Simulation summary

O-site Cl dopant in a-InGaZnO$_{4}$, oxygen site, original nearest neighbors: Ga 1.92 Å, Zn 1.94 Å, Zn 1.99 Å, Zn 2.06 Å / HSE06 (relaxed in HSE06) (remark: a learned potential made the glass; not checked against measurements; one site in one model) / reaction energy ΔE for V_O (charge 0) + ½Cl$_{2}$ → filled site (charge +1) with E$_{F}$ at the conduction band minimum (negative if favourable): -2.26 eV / reaction energy ΔE for V_O (charge +2) + ½Cl$_{2}$ → filled site (charge +1) with E$_{F}$ at the conduction band minimum (negative if favourable): -2.82 eV
N occupying the oxygen site in amorphous 1:1:2 In-Ga-Zn oxide, on the oxygen site formerly bound to indium at 2.04 and 2.17 Å and to zinc at 2.07 and 2.10 Å / DD-PBE0 (remark: a learned potential made the glass; not checked against measurements, and a related check on crystals missed; one site in one model) / reaction energy ΔE for V_O (charge 0) + ½N$_{2}$ → filled site (charge -1) with E$_{F}$ at the conduction band minimum (negative if favourable): 0.42 eV / reaction energy ΔE for V_O (charge +2) + ½N$_{2}$ → filled site (charge -1) with E$_{F}$ at the conduction band minimum (negative if favourable): -1.75 eV
N_O in amorphous In-Zn oxide (In:Zn = 5:1), at an O site originally bonded to Zn at 2.04 Å, In at 2.27 Å, In at 2.32 Å, In at 2.43 Å, In at 2.53 Å / DD-PBE0 (remark: a learned potential made the glass; not checked against measurements, and a related check on crystals missed; one site in one model) / reaction energy ΔE for V_O (charge +2) + ½N$_{2}$ → filled site (charge -1) with E$_{F}$ at the conduction band minimum (negative if favourable): 0.91 eV
Cl on O's site in amorphous In-Ga-Zn oxide (In:Ga:Zn = 3:2:1), at an O site originally bonded to Ga at 1.89 Å, Zn at 1.94 Å, In at 2.18 Å, In at 2.49 Å / HSE06 (remark: a learned potential made the glass; not checked against measurements; one site in one model) / reaction energy ΔE for V_O (charge 0) + ½Cl$_{2}$ → filled site (charge +1) with E$_{F}$ at the conduction band minimum (negative if favourable): -1.89 eV / reaction energy ΔE for V_O (charge +2) + ½Cl$_{2}$ → filled site (charge +1) with E$_{F}$ at the conduction band minimum (negative if favourable): -1.94 eV
N_O in amorphous In-Zn oxide (In:Zn = 1:2), O site, first-shell Zn at 1.88, 1.92, 1.94 and 2.12 Å in the undefected cell / HSE06 (remark: a learned potential made the glass; not checked against measurements, and a related check on crystals missed; one site in one model) / reaction energy ΔE for V_O (charge 0) + ½N$_{2}$ → filled site (charge -1) with E$_{F}$ at the conduction band minimum (negative if favourable): 1.08 eV / reaction energy ΔE for V_O (charge +2) + ½N$_{2}$ → filled site (charge -1) with E$_{F}$ at the conduction band minimum (negative if favourable): 1.87 eV
F on O's site in amorphous In-Ga-Zn oxide (In:Ga:Zn = 2:1:2), at an O site originally bonded to Zn at 2.03 Å, Zn at 2.08 Å, In at 2.11 Å, In at 2.25 Å / HISS (remark: a learned potential made the glass; not checked against measurements; one site in one model; includes a lasting rearrangement of the glass) / reaction energy ΔE for V_O (charge 0) + ½F$_{2}$ → filled site (charge +1) with E$_{F}$ at the conduction band minimum (negative if favourable): -4.60 eV / reaction energy ΔE for V_O (charge +2) + ½F$_{2}$ → filled site (charge +1) with E$_{F}$ at the conduction band minimum (negative if favourable): -4.24 eV
N on O's site in amorphous In-Zn oxide (In:Zn = 1:3), at an O site originally bonded to Zn at 1.93 Å, Zn at 1.96 Å, In at 2.17 Å, Zn at 2.19 Å / r2SCAN (remark: a learned potential made the glass; not checked against measurements, and a related check on crystals missed; one site in one model) / reaction energy ΔE for V_O (charge 0) + ½N$_{2}$ → filled site (charge -1) with E$_{F}$ at the conduction band minimum (negative if favourable): 0.21 eV / reaction energy ΔE for V_O (charge +2) + ½N$_{2}$ → filled site (charge -1) with E$_{F}$ at the conduction band minimum (negative if favourable): 1.33 eV
Cl_O in amorphous In-Ga oxide (In:Ga = 1:2), at an O site with original bond lengths of 1.84 and 1.88 Å (Ga–O) and 2.17 Å (In–O) / HSE06 (remark: a learned potential made the glass; not checked against measurements; one site in one model) / reaction energy ΔE for V_O (charge 0) + ½Cl$_{2}$ → filled site (charge +1) with E$_{F}$ at the conduction band minimum (negative if favourable): -1.94 eV / reaction energy ΔE for V_O (charge +2) + ½Cl$_{2}$ → filled site (charge +1) with E$_{F}$ at the conduction band minimum (negative if favourable): -0.59 eV
N occupying the oxygen site in amorphous 1:3:2 In-Ga-Zn oxide, O site, originally CN = 3 with r(O–Ga) = 1.85, 1.87, 1.89 Å / HISS (remark: a learned potential made the glass; not checked against measurements, and a related check on crystals missed; one site in one model) / reaction energy ΔE for V_O (charge 0) + ½N$_{2}$ → filled site (charge -1) with E$_{F}$ at the conduction band minimum (negative if favourable): -2.06 eV / reaction energy ΔE for V_O (charge +2) + ½N$_{2}$ → filled site (charge -1) with E$_{F}$ at the conduction band minimum (negative if favourable): -2.33 eV
F occupying the oxygen site in amorphous 4:1:1 In-Ga-Zn oxide, O site, originally CN = 3 with r(O–In) = 2.07, 2.10, 2.23 Å / DD-PBE0 (remark: a learned potential made the glass; not checked against measurements; one site in one model) / reaction energy ΔE for V_O (charge 0) + ½F$_{2}$ → filled site (charge +1) with E$_{F}$ at the conduction band minimum (negative if favourable): -4.47 eV / reaction energy ΔE for V_O (charge +2) + ½F$_{2}$ → filled site (charge +1) with E$_{F}$ at the conduction band minimum (negative if favourable): -4.59 eV
Cl_O in amorphous Ga-Zn oxide (Ga:Zn = 1:5), O site, first-shell Zn at 1.82, 2.05, 2.12 and 2.18 Å in the undefected cell / HSE06 (remark: a learned potential made the glass; not checked against measurements; one site in one model) / reaction energy ΔE for V_O (charge 0) + ½Cl$_{2}$ → filled site (charge +1) with E$_{F}$ at the conduction band minimum (negative if favourable): -1.90 eV / reaction energy ΔE for V_O (charge +2) + ½Cl$_{2}$ → filled site (charge +1) with E$_{F}$ at the conduction band minimum (negative if favourable): -2.41 eV
N on O's site in amorphous In-Ga-Zn oxide (In:Ga:Zn = 5:1:6), at an O site originally bonded to Ga at 1.83 Å, Zn at 1.90 Å, In at 2.20 Å / HSE06 (remark: a learned potential made the glass; not checked against measurements, and a related check on crystals missed; one site in one model) / reaction energy ΔE for V_O (charge 0) + ½N$_{2}$ → filled site (charge -1) with E$_{F}$ at the conduction band minimum (negative if favourable): 1.44 eV / reaction energy ΔE for V_O (charge +2) + ½N$_{2}$ → filled site (charge -1) with E$_{F}$ at the conduction band minimum (negative if favourable): 2.57 eV
F occupying the oxygen site in amorphous 10:1:1 In-Ga-Zn oxide, O site with Zn–O = 1.97 Å, In–O = 2.13, 2.21 Å and Ga–O = 2.15 Å before defect formation / HSE06 (remark: a learned potential made the glass; not checked against measurements; one site in one model) / reaction energy ΔE for V_O (charge +2) + ½F$_{2}$ → filled site (charge +1) with E$_{F}$ at the conduction band minimum (negative if favourable): -4.02 eV
F occupying the oxygen site in amorphous 2:1:1 In-Ga-Zn oxide, at an O site with original bond lengths of 1.83 and 1.84 Å (Ga–O) and 2.03 Å (Zn–O) / HSE06 (relaxed in HSE06) (remark: a learned potential made the glass; not checked against measurements; one site in one model) / reaction energy ΔE for V_O (charge 0) + ½F$_{2}$ → filled site (charge +1) with E$_{F}$ at the conduction band minimum (negative if favourable): -4.57 eV / reaction energy ΔE for V_O (charge +2) + ½F$_{2}$ → filled site (charge +1) with E$_{F}$ at the conduction band minimum (negative if favourable): -3.83 eV
N_O in amorphous In-Ga oxide (In:Ga = 3:1), O site, originally CN = 3 with r(O–In) = 2.14, 2.19, 2.28 Å / DD-PBE0 (remark: a learned potential made the glass; not checked against measurements, and a related check on crystals missed; one site in one model) / reaction energy ΔE for V_O (charge 0) + ½N$_{2}$ → filled site (charge -1) with E$_{F}$ at the conduction band minimum (negative if favourable): 0.61 eV / reaction energy ΔE for V_O (charge +2) + ½N$_{2}$ → filled site (charge -1) with E$_{F}$ at the conduction band minimum (negative if favourable): 0.29 eV
F on O's site in amorphous In-Ga-Zn oxide (In:Ga:Zn = 1:2:1), at an O site originally bonded to Ga at 1.82 Å, Ga at 1.90 Å, In at 2.20 Å / r2SCAN (remark: a learned potential made the glass; not checked against measurements; one site in one model) / reaction energy ΔE for V_O (charge 0) + ½F$_{2}$ → filled site (charge +1) with E$_{F}$ at the conduction band minimum (negative if favourable): -4.71 eV / reaction energy ΔE for V_O (charge +2) + ½F$_{2}$ → filled site (charge +1) with E$_{F}$ at the conduction band minimum (negative if favourable): -4.29 eV
F on O's site in amorphous Ga-Zn oxide (Ga:Zn = 1:2), at an O site originally bonded to Ga at 1.89 Å, Zn at 1.96 Å, Zn at 2.01 Å, Zn at 2.02 Å / r2SCAN (remark: a learned potential made the glass; not checked against measurements; one site in one model) / reaction energy ΔE for V_O (charge 0) + ½F$_{2}$ → filled site (charge +1) with E$_{F}$ at the conduction band minimum (negative if favourable): -4.75 eV / reaction energy ΔE for V_O (charge +2) + ½F$_{2}$ → filled site (charge +1) with E$_{F}$ at the conduction band minimum (negative if favourable): -4.70 eV
N on O's site in amorphous In-Ga-Zn oxide (In:Ga:Zn = 4:2:3), at an O site originally bonded to Ga at 1.85 Å, In at 2.09 Å, In at 2.14 Å / HSE06 (remark: a learned potential made the glass; not checked against measurements, and a related check on crystals missed; one site in one model; includes a lasting rearrangement of the glass) / reaction energy ΔE for V_O (charge 0) + ½N$_{2}$ → filled site (charge -1) with E$_{F}$ at the conduction band minimum (negative if favourable): 0.70 eV / reaction energy ΔE for V_O (charge +2) + ½N$_{2}$ → filled site (charge -1) with E$_{F}$ at the conduction band minimum (negative if favourable): 0.80 eV
N on O's site in amorphous In-Ga oxide (In:Ga = 1:1), at an O site originally bonded to Ga at 1.83 Å, In at 2.09 Å, In at 2.10 Å / HISS (remark: a learned potential made the glass; not checked against measurements, and a related check on crystals missed; one site in one model) / reaction energy ΔE for V_O (charge 0) + ½N$_{2}$ → filled site (charge -1) with E$_{F}$ at the conduction band minimum (negative if favourable): -0.34 eV / reaction energy ΔE for V_O (charge +2) + ½N$_{2}$ → filled site (charge -1) with E$_{F}$ at the conduction band minimum (negative if favourable): -0.39 eV
Cl on O's site in amorphous In-Zn oxide (In:Zn = 1:5), at an O site originally bonded to Zn at 1.96 Å, Zn at 1.99 Å, Zn at 2.01 Å, Zn at 2.09 Å / HISS (remark: a learned potential made the glass; not checked against measurements; one site in one model) / reaction energy ΔE for V_O (charge 0) + ½Cl$_{2}$ → filled site (charge +1) with E$_{F}$ at the conduction band minimum (negative if favourable): -1.94 eV / reaction energy ΔE for V_O (charge +2) + ½Cl$_{2}$ → filled site (charge +1) with E$_{F}$ at the conduction band minimum (negative if favourable): -1.91 eV
N occupying the oxygen site in amorphous 2:1:3 In-Ga-Zn oxide, on a fourfold-coordinated O site with Zn (1.98, 2.02 Å) and In (2.07, 2.23 Å) neighbors in the defect-free host / DD-PBE0 (remark: a learned potential made the glass; not checked against measurements, and a related check on crystals missed; one site in one model) / reaction energy ΔE for V_O (charge 0) + ½N$_{2}$ → filled site (charge -1) with E$_{F}$ at the conduction band minimum (negative if favourable): 0.38 eV / reaction energy ΔE for V_O (charge +2) + ½N$_{2}$ → filled site (charge -1) with E$_{F}$ at the conduction band minimum (negative if favourable): -1.53 eV
O-site N dopant in a-In$_{2}$O$_{3}$, O site, first-shell In at 2.06, 2.13, 2.21 and 2.44 Å in the undefected cell / DD-PBE0 (remark: a learned potential made the glass; not checked against measurements, and a related check on crystals missed; one site in one model) / reaction energy ΔE for V_O (charge 0) + ½N$_{2}$ → filled site (charge -1) with E$_{F}$ at the conduction band minimum (negative if favourable): 0.88 eV
N_O in amorphous In-Zn oxide (In:Zn = 2:1), oxygen site, original nearest neighbors: Zn 2.09 Å, In 2.15 Å, In 2.17 Å, In 2.21 Å / r2SCAN (remark: a learned potential made the glass; not checked against measurements, and a related check on crystals missed; one site in one model; in a larger cell the conduction band may take its electrons) / reaction energy ΔE for V_O (charge +2) + ½N$_{2}$ → filled site (charge -1) with E$_{F}$ at the conduction band minimum (negative if favourable): 1.76 eV
Cl occupying the oxygen site in amorphous 3:1:1 In-Ga-Zn oxide, O site, first-shell In at 2.10, 2.18, 2.23 and 2.40 Å in the undefected cell / DD-PBE0 (remark: a learned potential made the glass; not checked against measurements; one site in one model) / reaction energy ΔE for V_O (charge 0) + ½Cl$_{2}$ → filled site (charge +1) with E$_{F}$ at the conduction band minimum (negative if favourable): -2.28 eV / reaction energy ΔE for V_O (charge +2) + ½Cl$_{2}$ → filled site (charge +1) with E$_{F}$ at the conduction band minimum (negative if favourable): -2.48 eV
F occupying the oxygen site in amorphous 1:4:1 In-Ga-Zn oxide, O site, originally CN = 3 with r(O–Ga) = 1.83, 1.87, 1.97 Å / r2SCAN (remark: a learned potential made the glass; not checked against measurements; one site in one model) / reaction energy ΔE for V_O (charge 0) + ½F$_{2}$ → filled site (charge +1) with E$_{F}$ at the conduction band minimum (negative if favourable): -4.72 eV / reaction energy ΔE for V_O (charge +2) + ½F$_{2}$ → filled site (charge +1) with E$_{F}$ at the conduction band minimum (negative if favourable): -4.99 eV
F occupying the oxygen site in amorphous 1:3:6 In-Ga-Zn oxide, O site, defect-free cell: d(O–Ga) = 1.85 Å, d(O–Zn) = 1.96, 2.05 Å, d(O–In) = 2.63 Å / HSE06 (relaxed in HSE06) (remark: a learned potential made the glass; not checked against measurements; one site in one model) / reaction energy ΔE for V_O (charge 0) + ½F$_{2}$ → filled site (charge +1) with E$_{F}$ at the conduction band minimum (negative if favourable): -4.11 eV / reaction energy ΔE for V_O (charge +2) + ½F$_{2}$ → filled site (charge +1) with E$_{F}$ at the conduction band minimum (negative if favourable): -4.14 eV
N on O's site in amorphous In-Ga-Zn oxide (In:Ga:Zn = 5:1:3), mean over sites / DD-PBE0 (remark: a learned potential made the glass; not checked against measurements, and a related check on crystals missed; the sites that gave a value needn't be typical) / reaction energy ΔE for V_O (charge 0) + ½N$_{2}$ → filled site (charge -1) with E$_{F}$ at the conduction band minimum (negative if favourable): 0.43 eV / reaction energy ΔE for V_O (charge +2) + ½N$_{2}$ → filled site (charge -1) with E$_{F}$ at the conduction band minimum (negative if favourable): 0.32 eV
N_O in amorphous Ga-Zn oxide (Ga:Zn = 5:1), O site, originally CN = 3 with r(O–Ga) = 1.81, 1.87, 1.96 Å / HISS (remark: a learned potential made the glass; not checked against measurements, and a related check on crystals missed; one site in one model) / reaction energy ΔE for V_O (charge 0) + ½N$_{2}$ → filled site (charge -1) with E$_{F}$ at the conduction band minimum (negative if favourable): -0.87 eV / reaction energy ΔE for V_O (charge +2) + ½N$_{2}$ → filled site (charge -1) with E$_{F}$ at the conduction band minimum (negative if favourable): -3.38 eV
O-site F dopant in a-Ga$_{2}$O$_{3}$, O site, originally CN = 3 with r(O–Ga) = 1.85, 1.85, 1.96 Å / HSE06 (remark: a learned potential made the glass; not checked against measurements; one site in one model) / reaction energy ΔE for V_O (charge 0) + ½F$_{2}$ → filled site (charge +1) with E$_{F}$ at the conduction band minimum (negative if favourable): -3.99 eV / reaction energy ΔE for V_O (charge +2) + ½F$_{2}$ → filled site (charge +1) with E$_{F}$ at the conduction band minimum (negative if favourable): -5.32 eV
Cl_O in amorphous In-Ga oxide (In:Ga = 2:1), on the oxygen site formerly bound to gallium at 1.85 and 2.23 Å and to indium at 2.17 and 2.18 Å / HSE06 (relaxed in HSE06) (remark: a learned potential made the glass; not checked against measurements; one site in one model) / reaction energy ΔE for V_O (charge 0) + ½Cl$_{2}$ → filled site (charge +1) with E$_{F}$ at the conduction band minimum (negative if favourable): -1.71 eV / reaction energy ΔE for V_O (charge +2) + ½Cl$_{2}$ → filled site (charge +1) with E$_{F}$ at the conduction band minimum (negative if favourable): -1.10 eV
Cl_O in amorphous In-Zn oxide (In:Zn = 1:1), O site, first-shell In at 2.10, 2.14, 2.17 and 2.18 Å in the undefected cell / HSE06 (remark: a learned potential made the glass; not checked against measurements; one site in one model) / reaction energy ΔE for V_O (charge 0) + ½Cl$_{2}$ → filled site (charge +1) with E$_{F}$ at the conduction band minimum (negative if favourable): -1.55 eV / reaction energy ΔE for V_O (charge +2) + ½Cl$_{2}$ → filled site (charge +1) with E$_{F}$ at the conduction band minimum (negative if favourable): -0.91 eV